Computed values

Formula & Symmetry & Case & Theory & Result & experiment \\
\hline
Mg5Pt2AgIn2 & P4/mbm, no. 127 & - & r²SCAN & reflectance at 450 nm 74 %; reflectance at 550 nm 79 %; reflectance at 633 nm 82 %; reflectance at 650 nm 82 % & - \\
La3Mg2In4 & C2/m, no. 12 & - & r²SCAN & G-modulus 34.6 GPa; E-modulus 84.0 GPa; Poisson's ratio ν 0.21; density 5.93 g/cm³; B 46.5 GPa; universal anisotropy 0.76 & - \\
CuNb2CS2 & P3m1, no. 156 & - & r²SCAN & formation enthalpy -0.85 eV per atom & - \\
RbLiN2H4S2O6 & P-1, no. 2 & - & r²SCAN & density of states effective mass for electrons 0.55 m_e; effective density of states for electrons at room temperature 1e+19 cm^-3; gap to the next-higher conduction band 1.30 eV; hole mass 27 m_e; effective hole mass for density of states calculations 12 m_e; hole effective density of states (Nv) at room temperature 1e+21 cm^-3 & - \\
Zr3Cu2Ga4 & C2/m, no. 12 & - & r²SCAN & volume-normalised absorption cross-section of a small spherical particle in water over 400–700 nm 13 μm²/μm³; volume-normalised absorption cross-section of a small spherical particle in water over 700–1350 nm 6.0 μm²/μm³ & - \\
BaGeF4 & P4/nmm, no. 129 & - & r2SCAN+rVV10 & in-plane electron effective mass m*ab 0.50 m_e; electron effective mass along the c axis 12 m_e & - \\
calcium indium sulfide (CaIn2S4) & P4122, no. 91 & - & r²SCAN & G-modulus 23.1 GPa; E-modulus 62.3 GPa; Poisson's ratio ν 0.35; density 3.90 g/cm³; B 68.4 GPa; universal anisotropy 0.91 & CaIn2S4 (spinel, Fd-3m): density 4.1 g/cm³ \\
CsCmTe4 & P4/nbm, no. 125 & - & r2SCAN+rVV10 & spacing between the uppermost valence band and the next one of like spin 0.56 eV & - \\
SrLa3Au4 & P4/mmm & - & r²SCAN & lightness (L*) 84; CIELAB a* (+ red, − green) -7; CIE b* 23; metric chroma C*ab 24 & - \\
Tl4PaS4 & C2/m, no. 12 & - & r2SCAN+rVV10 shifted to the HSE06 gap & real part of the refractive index at 589 nm with the electric field 8° off the b axis 2.73; refractive index (589 nm, 48° from c) 2.79; refractive index at 589 nm for light polarized at 18° to a 2.84 & - \\
Na3Pu3TaS8 & R-3m & - & r²SCAN & magnetic moment 1.07 μB per atom & - \\
Eu2InNbO6 & P21/c, no. 14 & 151Eu Mössbauer spectrum & r²SCAN & europium isomer shift referenced to EuF3 -11.2 mm/s; Eu Mössbauer quadrupole coupling constant e²qQ -12.97 mm/s; principal component of the electric field gradient at the europium site -10.3 ×10²¹ V/m²; EFG asymmetry (Eu) 0.14 & - \\
TlSr2CoO5 & Cmc21, no. 36 & - & r2SCAN+U & spacing between the uppermost valence band and the next one of like spin 0.00 eV & - \\
rubidium pentafluoroantimonate (Rb2SbF5) & Cmcm, no. 63 & - & r²SCAN & Pugh ratio (K/G) 1.82; longitudinal sound velocity 3.12 km/s; transverse acoustic velocity 1.76 km/s; mean sound velocity vm 1.95 km/s; Debye temperature θD 219 K; minimal lattice thermal conductivity (k_min) 0.53 W/m·K & - \\
Sc6AsTe3S2 & C2/m, no. 12 & - & r²SCAN & DOS at EF with SOC 0.44 per eV per atom & - \\
CrPSeS3 & C2/m, no. 12 & - & HSE06 & calculated electronic band gap 2.32 eV & - \\
CoRhSb2 & P-3m1 & - & r²SCAN & (ρλ)_max (worst transport axis) 17.8 ×10⁻¹⁶ Ω m² & - \\
Ba2Ge5N8 & Pmn21, no. 31 & - & r²SCAN & minimum germanium–nitrogen bond distance d_min 1.78 angstrom; minimum barium–nitrogen bond distance d_min 2.65 angstrom & - \\
Sr2CaPt4Ga3 & P-4m2, no. 115 & - & r²SCAN & volume-normalised absorption cross-section of a small spherical particle in water over 400–700 nm 25 μm²/μm³; volume-normalised absorption cross-section of a small spherical particle in water over 700–1350 nm 7.2 μm²/μm³ & - \\
Co3U2O8 & Pnnm, no. 58 & - & r2SCAN+U & average QTAIM charge of Co 1.41 e; average QTAIM charge of U 2.85 e; average QTAIM charge of O -1.24 e & - \\
Zr3RhPt2ZnAl2 & Amm2, no. 38 & - & r²SCAN & lightness (L*) 80; CIELAB a* (+ red, − green) -2; CIE b* 7; metric chroma C*ab 7 & - \\
Zr6PtSe2 & P-62m & - & r²SCAN & Zr 4d PDOS at EF (states/eV/Zr atom) 0.51; Pt 5d PDOS at EF (states/eV/Pt atom) 0.19; Se 4p PDOS at EF (states/eV/Se atom) 0.045 & - \\
potassium thorium phosphate (KTh2(PO4)3) & C2/c, no. 15 & - & r²SCAN & density of states effective mass for electrons 20 m_e; effective density of states for electrons at room temperature 2.3e+21 cm^-3; gap to the next-higher conduction band 0.00 eV; hole mass 4.2 m_e; effective hole mass for density of states calculations 5.6 m_e; hole effective density of states (Nv) at room temperature 3.4e+20 cm^-3 & - \\
NaCaNbO4 & Cmcm, no. 63 & - & HSE06 & calculated min. direct gap 5.83 eV; bandgap calculated with spin–orbit coupling (SOC) 5.70 eV & - \\